{"compound": "hexagonal lanthanum oxide", "system": "Ni substitutional on La, net spin 2 μB at charge -1 and 1 μB at charge -2, in a metastable form at charge -1", "method": "r2SCAN + one-dimensional multiphonon theory with HSE06 coupling", "remark": "it has rearranged away from the named sites; the host also self-traps holes; other routes probably dominate; such values missed their lab check badly, and real capture can be far faster", "direct multiphonon hole capture cross-section at 300 K, charge state -2 [cm²]": 3e-19}
{"compound": "wurtzite GaN", "space_group": "P63mc", "system": "Fe on Ga's site next to interstitial H, net spin 5 μB at charge +1 and 4 μB at charge 0, in a metastable form at charge 0", "method": "r2SCAN + one-dimensional multiphonon theory with HSE06 coupling", "remark": "the carrier changes its orbital on the way; from an extrapolated curve; other routes probably dominate; such values missed their lab check badly, and real capture can be far faster", "electron trapping cross-section at 300 K, direct multiphonon mechanism, trap charge +1 before capture [cm²]": 1.4e-14}
{"compound": "diamond cubic Si", "space_group": "Fd-3m", "system": "Sb on Si's site next to Te on Si's site, net spin 1 μB at charge +2 and 0 μB at charge +1", "method": "DD-r2SCAN + one-dimensional multiphonon theory with HSE06 coupling", "remark": "it has rearranged away from the named sites; the pair isn't bound at some charges; one vibration describes it poorly; such values missed their lab check badly, and real capture can be far faster", "direct multiphonon hole capture cross-section at 300 K, charge state +1 [cm²]": 1.1e-16}
{"compound": "cubic yttrium oxide", "system": "Si substitutional on Y, on the Y site with 6 O neighbours at a mean 2.28 Å, net spin 1 μB at charge +2 and 0 μB at charge +1", "method": "DD-r2SCAN + one-dimensional multiphonon theory with HSE06 coupling", "remark": "the host also self-traps holes; from an extrapolated curve; such values missed their lab check badly, and real capture can be far faster", "direct multiphonon hole capture cross-section at 300 K, charge state +1 [cm²]": 4.5e-19}
{"compound": "corundum (alumina)", "system": "Co substitutional on Al, net spin 1 μB at charge +1 and 0 μB at charge 0", "method": "HSE06 + one-dimensional multiphonon theory", "remark": "such values missed their lab check badly, and real capture can be far faster", "direct multiphonon hole capture cross-section at 300 K, charge state 0 [cm²]": 1.3e-15, "direct multiphonon hole capture cross-section at 150 K, charge state 0 [cm²]": 1.8e-15, "direct multiphonon hole capture cross-section at 450 K, charge state 0 [cm²]": 1e-15, "hole trapping coefficient at 300 K via direct multiphonon emission, trap charge state 0 prior to capture [cm³/s]": 1e-08, "apparent activation energy Eσ for hole capture at charge 0, from the cross-section near 300 K [eV]": -0.01}
{"compound": "beta-Ga2O3", "space_group": "C2/m", "system": "Au on Ga's site, on the Ga site with 6 O neighbours at a mean 2.00 Å, net spin 1 μB at charge +1 and 0 μB at charge 0", "method": "HSE06 + one-dimensional multiphonon theory", "remark": "the host also self-traps holes; from an extrapolated curve; depends on where the coupling is taken; such values missed their lab check badly, and real capture can be far faster", "direct multiphonon hole capture cross-section at 300 K, charge state 0 [cm²]": 4.4e-17, "direct multiphonon hole capture cross-section at 150 K, charge state 0 [cm²]": 2.2e-17, "direct multiphonon hole capture cross-section at 450 K, charge state 0 [cm²]": 9.7e-17, "hole trapping coefficient at 300 K via direct multiphonon emission, trap charge state 0 prior to capture [cm³/s]": 2.7e-10, "apparent activation energy Eσ for hole capture at charge 0, from the cross-section near 300 K [eV]": 0.04}
{"compound": "monoclinic hafnium oxide", "space_group": "P21/c", "system": "In–H defect pair (In_Hf–H_i), net spin 1 μB at charge -1 and 0 μB at charge -2, in a metastable form at charge -1", "method": "r2SCAN + one-dimensional multiphonon theory with HSE06 coupling", "remark": "one charge is never the lowest (negative U); the pair isn't bound at some charges; the host also self-traps holes; from an extrapolated curve; other routes probably dominate; near or past the s-wave limit, so it only shows fast capture; depends on where the coupling is taken; such values missed their lab check badly, and real capture can be far faster", "direct multiphonon hole capture cross-section at 300 K, charge state -2 [cm²]": 8.2e-14}
{"compound": "4H-silicon carbide", "system": "C–O defect pair (C_i–O_i), net spin 0 μB at charge 0 and 1 μB at charge -1, in a metastable form at charge 0", "method": "DD-r2SCAN + one-dimensional multiphonon theory with HSE06 coupling", "remark": "such values missed their lab check badly, and real capture can be far faster", "electron trapping cross-section at 300 K, direct multiphonon mechanism, trap charge 0 before capture [cm²]": 5.5e-19}
{"compound": "monoclinic zirconia", "system": "Tc substitutional on Zr, net spin 1 μB at charge +2 and 2 μB at charge +1", "method": "HSE06 + one-dimensional multiphonon theory", "remark": "the host also self-traps holes; such values missed their lab check badly, and real capture can be far faster", "direct multiphonon hole capture cross-section at 300 K, charge state +1 [cm²]": 4.3e-18, "direct multiphonon hole capture cross-section at 150 K, charge state +1 [cm²]": 7.2e-19, "direct multiphonon hole capture cross-section at 450 K, charge state +1 [cm²]": 9.7e-18, "hole trapping coefficient at 300 K via direct multiphonon emission, trap charge state +1 prior to capture [cm³/s]": 2.8e-11, "apparent activation energy Eσ for hole capture at charge +1, from the cross-section near 300 K [eV]": 0.06}
{"compound": "IGZO (InGaZnO4)", "space_group": "P2/m", "system": "Si–Zn defect pair (Si_Ga–Zn_Ga), with its cations ordered, net spin 1 μB at charge +1 and 0 μB at charge 0", "method": "DD-r2SCAN + one-dimensional multiphonon theory with HSE06 coupling", "remark": "the carrier changes its orbital on the way; other routes probably dominate; such values missed their lab check badly, and real capture can be far faster", "electron trapping cross-section at 300 K, direct multiphonon mechanism, trap charge +1 before capture [cm²]": 1.8e-23}
{"compound": "aluminum nitride (AlN)", "system": "Na substitutional on Al, net spin 1 μB at charge -1 and 0 μB at charge -2", "method": "HISS + one-dimensional multiphonon theory with HSE06 coupling", "remark": "from an extrapolated curve; other routes probably dominate; such values missed their lab check badly, and real capture can be far faster", "direct multiphonon hole capture cross-section at 300 K, charge state -2 [cm²]": 2.2e-19}
{"compound": "hafnon (hafnium silicate)", "system": "N substitutional on O, net spin 1 μB at charge +2 and 0 μB at charge +1, in a metastable form at charge +2", "method": "DD-r2SCAN + one-dimensional multiphonon theory with HSE06 coupling", "remark": "one charge is never the lowest (negative U); the same atoms are lower as another defect; the spin is unsure; from an extrapolated curve; such values missed their lab check badly, and real capture can be far faster", "direct multiphonon hole capture cross-section at 300 K, charge state +1 [cm²]": 2.3e-18}
{"compound": "gallium arsenide (GaAs)", "system": "Ru interstitial, net spin 0 μB at charge +2 and 1 μB at charge +1", "method": "HISS + one-dimensional multiphonon theory with HSE06 coupling", "remark": "other routes probably dominate; such values missed their lab check badly, and real capture can be far faster", "direct multiphonon hole capture cross-section at 300 K, charge state +1 [cm²]": 6.6e-19}
{"compound": "zinc oxide (ZnO)", "system": "In–vacancy defect pair (In_Zn–Va_O), net spin 0 μB at charge +3 and 1 μB at charge +2, in a metastable form at charge +3", "method": "HISS + one-dimensional multiphonon theory with HSE06 coupling", "remark": "one charge is never the lowest (negative U); the pair isn't bound at some charges; one vibration describes it poorly; from an extrapolated curve; such values missed their lab check badly, and real capture can be far faster", "electron trapping cross-section at 300 K, direct multiphonon mechanism, trap charge +3 before capture [cm²]": 4.1e-14}
{"compound": "β-silicon nitride", "system": "C–Ti defect pair (C_Si–Ti_Si), net spin 1 μB at charge -1 and 0 μB at charge -2, in a metastable form at charge -1", "method": "HSE06 + one-dimensional multiphonon theory", "remark": "the spin is unsure; a lower electronic state was found; depends on where the coupling is taken; such values missed their lab check badly, and real capture can be far faster", "electron trapping cross-section at 300 K, direct multiphonon mechanism, trap charge -1 before capture [cm²]": 3.3e-19, "electron trapping cross-section at 150 K, direct multiphonon mechanism, trap charge -1 before capture [cm²]": 2.7e-20, "electron trapping cross-section at 450 K, direct multiphonon mechanism, trap charge -1 before capture [cm²]": 1.6e-18, "electron trapping coefficient at 300 K via direct multiphonon emission, trap charge state -1 prior to capture [cm³/s]": 4.6e-12, "thermal activation energy of σn near 300 K, electron capture at q = -1 [eV]": 0.10}
{"compound": "indium phosphide (InP)", "system": "Na substitutional on In, net spin 1 μB at charge -1 and 0 μB at charge -2", "method": "HISS + one-dimensional multiphonon theory with HSE06 coupling", "remark": "such values missed their lab check badly, and real capture can be far faster", "electron trapping cross-section at 300 K, direct multiphonon mechanism, trap charge -1 before capture [cm²]": 1.4e-21}
{"compound": "α-quartz germanium dioxide", "system": "Mg substitutional on Ge, net spin 1 μB at charge +1 and 0 μB at charge 0", "method": "r2SCAN + one-dimensional multiphonon theory with HSE06 coupling", "remark": "it has rearranged away from the named sites; the same atoms are lower as another defect; from an extrapolated curve; such values missed their lab check badly, and real capture can be far faster", "direct multiphonon hole capture cross-section at 300 K, charge state 0 [cm²]": 2.4e-15}